DFT results

transition-state theory on RPBE//r²SCAN+rVV10 predicts that the reaction P(SiH3)3(g) → P(SiH3)2* + SiH3* (dissociative adsorption; the two halves go to the two atoms of one dimer) at whichever two nearby dimer atoms give the lowest path (bare Si and bare Si) on clean Si(001)-(2×1) (2.36 nm² simulation cell) (remark: r2SCAN+rVV10 missed its lab check on barriers; a lower path may exist) has a log10 k (s⁻¹) for barrier crossing from the adsorbed state, 400 °C of 11.5, a log10 k (s⁻¹) for barrier crossing from the adsorbed state, 600 °C of 11.9, a log10 k (s⁻¹) for barrier crossing from the adsorbed state, 800 °C of 12.1 and a log10 k (s⁻¹) for barrier crossing from the adsorbed state, 1000 °C of 12.2.

transition-state theory on HSE06-D3(BJ)//r²SCAN+rVV10 with a ωB97M-V cluster correction gives the etch step (*O)3Si(OCH3) + HF(g) + H2O(g) → (*O)3SiF + CH3OH(g) + H2O(g) (HF replacing OCH3, with H2O as the proton's relay) on α-cristobalite SiO2(101) at a single-silanol coverage of 4.9 groups/nm² (lateral cell size: 1.63 nm²) (remark: r2SCAN+rVV10 missed its lab check on barriers) a log₁₀ of the surface reaction rate constant k (s⁻¹) from the adsorbed state at 25 °C of -10.6, a log₁₀ of the surface reaction rate constant k (s⁻¹) from the adsorbed state at 250 °C of -1.5 and a log₁₀ of the surface reaction rate constant k (s⁻¹) from the adsorbed state at 600 °C of 3.3.

transition-state theory on HSE06-D3(BJ)//r²SCAN+rVV10 predicts that the reaction AsH3(g) → AsH2* + H* (dissociative adsorption) at the two atoms of one dimer (bare Si and bare Si) on clean Ge(001)-(2×1) with a top layer of Si (2.56 nm² simulation cell) (remark: r2SCAN+rVV10 missed its lab check on barriers) has a log10 k (s⁻¹) for barrier crossing from the adsorbed state, 300 °C of 8.2, a log10 k (s⁻¹) for barrier crossing from the adsorbed state, 400 °C of 8.9 and a log10 k (s⁻¹) for barrier crossing from the adsorbed state, 500 °C of 9.4.